DFT results

| compound | symmetry | system | theory | remark | result |
|---|---|---|---|---|---|
| Ag2CuSn | P2_1/m, No. 11 | (010) surface plane, thickness t = 9.3 Å | DFT (PBE) | - | nearest-neighbor distance averaged over all atoms 2.747 angstrom; distance between the top and bottom atomic planes of the slab 7.228 angstrom; minimum nearest-neighbour distance 2.682 angstrom |
| CsY | - | (10-10) film, about 8 Å thick, with K for the outermost Cs | DFT (PBEsol) | - | nearest-neighbor distance averaged over all atoms 3.492 angstrom; z_max − z_min of the atomic positions 7.760 angstrom; d_NN between a substituted site and the rest of the film 4.353 angstrom |
| NiCu4 | - | film with its surfaces parallel to the (001) planes, film thickness ~11 Å, {311}-oriented with respect to the parent cubic axes, Al in place of the outermost Cu | DFT (PBE) | - | nearest-neighbor distance averaged over all atoms 2.513 angstrom; z_max − z_min of the atomic positions 9.642 angstrom; d_NN between a substituted site and the rest of the film 2.490 angstrom |
| InGa2Al2P5 | R3m, No. 160 | (11-20) surface plane, thickness t = 7.8 Å | DFT (PBEsol) | - | nearest-neighbor distance averaged over all atoms 2.353 angstrom; distance between the top and bottom atomic planes of the slab 6.825 angstrom; minimum nearest-neighbour distance 2.314 angstrom |
| orthorhombic thallous fluoride | Pbcm, No. 57 | nanosheet, 1L | rev-vdW-DF2 | - | nearest-neighbor distance averaged over all atoms 2.462 angstrom; z_max − z_min of the atomic positions 3.165 angstrom; lattice constant a 5.284 angstrom; unit cell dimension b 5.285 angstrom |
| Bi4Sb2TeS8 | - | nanosheet | DFT (PBEsol) | - | nearest-neighbor distance averaged over all atoms 2.717 angstrom; z_max − z_min of the atomic positions 6.846 angstrom; lattice constant a 3.989 angstrom; unit cell dimension b 20.69 angstrom; average nearest-neighbor distance around Te (CN = 3) 3.083 angstrom; average nearest-neighbor distance around S (CN = 3) 2.758 angstrom |
| chalcopyrite MgSiAs2 | I-42d | (110) surface, 10.5 Å film | DFT (PBEsol) | - | nearest-neighbor distance averaged over all atoms 2.392 angstrom; distance between the top and bottom atomic planes of the slab 9.350 angstrom; minimum nearest-neighbour distance 2.241 angstrom |
| orthorhombic copper germanium selenide | - | (100) surface plane, thickness t = 6.1 Å | DFT (PBE) | - | nearest-neighbor distance averaged over all atoms 2.379 angstrom; distance between the top and bottom atomic planes of the slab 4.511 angstrom; minimum nearest-neighbour distance 2.358 angstrom |
| IrMn | P4/mmm, No. 123 | (110) surface plane, thickness t = 9.2 Å | DFT-LDA | doubtful | nearest-neighbor distance averaged over all atoms 2.563 angstrom; distance between the top and bottom atomic planes of the slab 7.663 angstrom; minimum nearest-neighbour distance 2.551 angstrom |
| Pd2BiSb | P-6m2 | (11-20) surface, 10.5 Å film | DFT (PBE) | - | nearest-neighbor distance averaged over all atoms 2.726 angstrom; distance between the top and bottom atomic planes of the slab 8.576 angstrom; minimum nearest-neighbour distance 2.634 angstrom |
| ZrSSe | C2/m, No. 12 | nanosheet, 1L | r2SCAN+D3(BJ) | - | nearest-neighbor distance averaged over all atoms 2.598 angstrom; z_max − z_min of the atomic positions 3.190 angstrom; lattice constant a 3.738 angstrom; unit cell dimension b 6.462 angstrom |
| Hg3Zn2SeTe4 | Cm, No. 8 | (010) surface plane, thickness t = 4.5 Å | DFT (PBE) | - | nearest-neighbor distance averaged over all atoms 2.606 angstrom; distance between the top and bottom atomic planes of the slab 2.954 angstrom; minimum nearest-neighbour distance 2.393 angstrom |
| SrGa2In2 | Imm2 | (010) surface, 9.8 Å film | DFT (PBE) | - | nearest-neighbor distance averaged over all atoms 2.902 angstrom; distance between the top and bottom atomic planes of the slab 7.941 angstrom; minimum nearest-neighbour distance 2.664 angstrom |
| tetragonal lanthanum oxychloride | - | (100) surface plane, thickness t = 4.1 Å | DFT (PBE) | - | nearest-neighbor distance averaged over all atoms 2.515 angstrom; distance between the top and bottom atomic planes of the slab 3.201 angstrom; minimum nearest-neighbour distance 2.278 angstrom |
| AlIn3 | I4/mmm, No. 139 | - | DFT (PBEsol) | doubtful: the k-mesh, or the interpolation on it, may be too coarse | nearest-neighbor distance averaged over all atoms 3.159 angstrom; lattice constant a 4.750 angstrom; unit-cell parameter c 8.331 angstrom |
| delafossite PdCoO2 | - | (11-20) surface plane, thickness t = 7.2 Å | DFT (PBE) | - | nearest-neighbor distance averaged over all atoms 1.902 angstrom; distance between the top and bottom atomic planes of the slab 5.684 angstrom; minimum nearest-neighbour distance 1.849 angstrom |
| InGa2N3 | Cmc2_1, No. 36 | (100) surface plane, thickness t = 14.9 Å | DFT (PBEsol) | - | nearest-neighbor distance averaged over all atoms 1.949 angstrom; distance between the top and bottom atomic planes of the slab 13.46 angstrom; minimum nearest-neighbour distance 1.833 angstrom |
| Ti2GaSeS2 | C2, No. 5 | (100) surface plane, thickness t = 7.1 Å | DFT (PBEsol) | - | nearest-neighbor distance averaged over all atoms 2.416 angstrom; distance between the top and bottom atomic planes of the slab 6.187 angstrom; minimum nearest-neighbour distance 2.289 angstrom |
| GaAl2N3 | - | film with its surfaces parallel to the (010) planes, film thickness ~14 Å, {110}-oriented with respect to the parent cubic axes, In in place of the outermost Al | DFT (PBEsol) | - | nearest-neighbor distance averaged over all atoms 1.922 angstrom; z_max − z_min of the atomic positions 13.05 angstrom; d_NN between a substituted site and the rest of the film 2.063 angstrom |
| dhcp cobalt | P6_3/mmc, No. 194 | (0001) surface plane, thickness t = 13.9 Å | DFT (PBEsol) | - | nearest-neighbor distance averaged over all atoms 2.411 angstrom; distance between the top and bottom atomic planes of the slab 11.85 angstrom; minimum nearest-neighbour distance 2.392 angstrom |
| InTl2GaSe4 | P2/m, No. 10 | (110) surface plane, thickness t = 10.2 Å | DFT (PBEsol) | - | nearest-neighbor distance averaged over all atoms 2.718 angstrom; distance between the top and bottom atomic planes of the slab 9.351 angstrom; minimum nearest-neighbour distance 2.496 angstrom |
| WC-type tantalum mononitride | - | (11-20) surface plane, thickness t = 7.3 Å | DFT (PBEsol) | - | nearest-neighbor distance averaged over all atoms 2.134 angstrom; distance between the top and bottom atomic planes of the slab 5.672 angstrom; minimum nearest-neighbour distance 2.049 angstrom |
| Ga6Te2Se3S | - | sheet | DFT (PBE) | - | nearest-neighbor distance averaged over all atoms 2.487 angstrom; z_max − z_min of the atomic positions 5.300 angstrom; lattice constant a 7.811 angstrom; unit cell dimension b 10.27 angstrom; average nearest-neighbor distance around Se (CN = 3) 2.514 angstrom; average nearest-neighbor distance around S (CN = 3) 2.403 angstrom |
| TaNbN2 | Imm2, No. 44 | (100) surface plane, thickness t = 5.9 Å | DFT (PBE) | - | nearest-neighbor distance averaged over all atoms 2.116 angstrom; distance between the top and bottom atomic planes of the slab 4.266 angstrom; minimum nearest-neighbour distance 2.051 angstrom |
| titanium monoxide | P-62m, No. 189 | (10-10) surface plane, thickness t = 7.1 Å | DFT-LDA | - | nearest-neighbor distance averaged over all atoms 1.991 angstrom; distance between the top and bottom atomic planes of the slab 5.267 angstrom; minimum nearest-neighbour distance 1.961 angstrom |
| AuIn4 | C2/m, No. 12 | (100) surface plane, thickness t = 6.0 Å | DFT (PBEsol) | - | nearest-neighbor distance averaged over all atoms 2.841 angstrom; distance between the top and bottom atomic planes of the slab 4.688 angstrom; minimum nearest-neighbour distance 2.719 angstrom |
| ScTaPt2 | Amm2 | (010) surface, 5.8 Å film | DFT (PBEsol) | - | nearest-neighbor distance averaged over all atoms 2.615 angstrom; distance between the top and bottom atomic planes of the slab 4.616 angstrom; minimum nearest-neighbour distance 2.557 angstrom |
| scandium aluminate | R3c, No. 161 | (11-20) surface plane, thickness t = 5.1 Å | DFT (PBEsol) | - | nearest-neighbor distance averaged over all atoms 1.883 angstrom; distance between the top and bottom atomic planes of the slab 4.179 angstrom; minimum nearest-neighbour distance 1.796 angstrom |
| gallium(III) nitride | - | film with its surfaces parallel to the (10-10) planes, roughly 8 Å in thickness, outermost Ga sites occupied by In | DFT (PBEsol) | - | nearest-neighbor distance averaged over all atoms 1.942 angstrom; z_max − z_min of the atomic positions 6.742 angstrom; d_NN between a substituted site and the rest of the film 2.055 angstrom |
| Hf2Zr2SeS3Te4 | - | nanosheet | DFT (PBEsol) | - | nearest-neighbor distance averaged over all atoms 2.647 angstrom; z_max − z_min of the atomic positions 3.803 angstrom; lattice constant a 7.391 angstrom; unit cell dimension b 13.06 angstrom; average nearest-neighbor distance around Se (CN = 3) 2.673 angstrom; average nearest-neighbor distance around S (CN = 3) 2.538 angstrom |
| ilmenite-type ZnGeO3 | R-3 | (11-20) surface, 10.0 Å film | DFT (PBEsol) | doubtful: the cells may differ in a second way, such as a distortion that only some of them made, so their differences needn't come from the stated change | nearest-neighbor distance averaged over all atoms 1.869 angstrom; distance between the top and bottom atomic planes of the slab 9.630 angstrom; minimum nearest-neighbour distance 1.746 angstrom |
| CaCuP | P63/mmc | (11-20) surface, 8.1 Å film | DFT (PBE) | - | nearest-neighbor distance averaged over all atoms 2.463 angstrom; distance between the top and bottom atomic planes of the slab 6.047 angstrom; minimum nearest-neighbour distance 2.230 angstrom |